Simulation summary

gaseous Ca(allyl)2 by PBE0-D3(BJ) -> shortest center-to-ligand Ca-C distance 2.535 Å, longest calcium-carbon distance from centre to ligand 2.559 Å, IAO atomic charge at the Ca centre 1.87 e, q(Ca) of the central atom from Bader analysis 1.51 e